Calculated properties

Task: estimate the LAK on r2SCAN geometries result for an O atom (bonded to 2 In and 2 Ga; 3.54 Å from the defect) at interstitial H (charge +1; as a hydroxyl; nearest metals Zn at 2.4 Å, Zn at 2.5 Å, In at 2.5 Å, Ga at 2.7 Å and In at 2.7 Å) in amorphous multicomponent oxide with In, Ga and Zn cations in a mole ratio of 2:1:3 (remark: such values missed their lab check; a learned potential made the glass; includes a lasting rearrangement of the glass).
Answer: quadrupole coupling C_Q of ¹⁷O 2.73 MHz

Task: estimate the LAK on r2SCAN geometries result for an O atom (bonded to 3 Ga at 1.84 to 2.07 Å) in amorphous-phase Ga2O3 (quenched structure 7, no defects) (remark: such values missed their lab check; a learned potential made the glass).
Answer: quadrupole coupling C_Q of ¹⁷O 5.30 MHz

Q: What does LAK on r2SCAN geometries give for an O atom (bonded to 2 In and 1 Ga at 1.86 to 2.10 Å) in amorphous In-Ga-Zn oxide (In:Ga:Zn = 1:4:1) (defect-free, quenched sample 8) (remark: such values missed their lab check; a learned potential made the glass)?
A: The quadrupole coupling C_Q of ¹⁷O is 6.06 MHz.

Q: What does LAK on r2SCAN geometries give for an O atom (bonded to 4 Zn at 1.93 to 1.98 Å) in amorphous In-Zn oxide (In:Zn = 1:2) (defect-free, quenched sample 3) (remark: such values missed their lab check; a learned potential made the glass)?
A: The quadrupole coupling C_Q of ¹⁷O is -2.34 MHz.

Q: What does r2SCAN meta-GGA give for an O atom (bonded to 1 Ga and 3 Zn; 3.71 Å from the defect) at interstitial H (charge +1; as a hydroxyl; nearest metals Ga at 2.3 Å, Zn at 2.4 Å, Zn at 2.4 Å, Ga at 2.7 Å and Zn at 2.7 Å) in amorphous multicomponent oxide with In, Ga and Zn cations in a mole ratio of 1:3:2 (remark: such values missed their lab check; a learned potential made the glass)?
A: The quadrupole coupling C_Q of ¹⁷O is 2.82 MHz and the field-gradient asymmetry η is 0.69.

Task: estimate the r2SCAN meta-GGA result for an O atom (bonded to 1 In and 2 Zn; 2.92 Å from the defect) at an O vacancy (charge +2; the missing O was bonded to 2 In and 1 Ga; nearest metals In at 2.3 Å, Ga at 2.6 Å, In at 2.8 Å, Zn at 3.0 Å and In at 3.8 Å) in amorphous multicomponent oxide with In, Ga and Zn cations in a mole ratio of 4:1:1 (remark: such values missed their lab check; a learned potential made the glass).
Answer: quadrupole coupling C_Q of ¹⁷O 4.85 MHz and field-gradient asymmetry η 0.24

Task: estimate the LAK on r2SCAN geometries result for an O atom (bonded to 2 In and 1 Ga at 1.81 to 2.18 Å) in amorphous In-Ga-Zn oxide (In:Ga:Zn = 2:1:1) (defect-free, quenched sample 8) (remark: such values missed their lab check; a learned potential made the glass).
Answer: quadrupole coupling C_Q of ¹⁷O 4.11 MHz

Task: estimate the r2SCAN meta-GGA result for an O atom (bonded to 2 Ga and 1 Zn; 3.29 Å from the defect) at an O vacancy (charge +2; the missing O was bonded to 1 Ga and 3 Zn; nearest metals Zn at 2.3 Å, Zn at 2.8 Å, Zn at 3.3 Å, Zn at 3.3 Å and Zn at 3.6 Å) in amorphous ternary oxide containing gallium and zinc in a mole ratio of 1 to 2 (remark: such values missed their lab check; a learned potential made the glass; includes a lasting rearrangement of the glass).
Answer: quadrupole coupling C_Q of ¹⁷O 4.30 MHz and field-gradient asymmetry η 0.82

Task: estimate the r2SCAN meta-GGA result for an O atom (bonded to 2 In and 1 Ga; 3.30 Å from the defect) at an O vacancy (charge +2; the missing O was bonded to 1 In and 2 Ga; nearest metals Ga at 2.0 Å, Ga at 2.3 Å, In at 2.5 Å, Ga at 2.9 Å and Ga at 3.1 Å) in amorphous ternary oxide containing indium and gallium in a mole ratio of 1 to 2 (remark: such values missed their lab check; a learned potential made the glass).
Answer: quadrupole coupling C_Q of ¹⁷O 4.30 MHz and field-gradient asymmetry η 0.57

Task: estimate the HSE06 on r2SCAN geometries result for an O atom (neighbours Ga at 1.85 Å (which has 4 O), Zn at 1.86 Å (4 O), In at 2.06 Å (5 O); 2.32 Å from the defect) at an O vacancy (charge +2; the missing O was bonded to 1 In, 2 Ga and 1 Zn; nearest metals In at 2.3 Å, Zn at 2.4 Å, Ga at 2.6 Å, Ga at 2.7 Å and Ga at 3.1 Å) in amorphous multicomponent oxide with In, Ga and Zn cations in a mole ratio of 3:2:1 (remark: such values missed their lab check; a learned potential made the glass).
Answer: quadrupole coupling C_Q of ¹⁷O 5.19 MHz and field-gradient asymmetry η 0.34

Task: estimate the HSE06 on r2SCAN geometries result for an O atom (bonded to 1 Ga and 2 Zn; 3.14 Å from the defect) at an O vacancy holding one H (charge +1; as H on metal; the missing O was bonded to 1 Ga and 3 Zn; nearest metals Ga at 1.8 Å, Zn at 2.1 Å, Zn at 2.6 Å, Zn at 2.8 Å and Ga at 3.2 Å) in amorphous ternary oxide containing gallium and zinc in a mole ratio of 1 to 5 (remark: such values missed their lab check; a learned potential made the glass).
Answer: quadrupole coupling C_Q of ¹⁷O 3.69 MHz

Q: What does LAK on r2SCAN geometries give for an O atom (bonded to 4 In; 2.96 Å from the defect) at interstitial H (charge +1; as a hydroxyl; nearest metals Zn at 2.5 Å, In at 2.6 Å, In at 2.6 Å, In at 2.7 Å and In at 3.1 Å) in amorphous ternary oxide containing indium and zinc in a mole ratio of 1 to 1 (remark: such values missed their lab check; a learned potential made the glass; includes a lasting rearrangement of the glass)?
A: The quadrupole coupling C_Q of ¹⁷O is 1.61 MHz.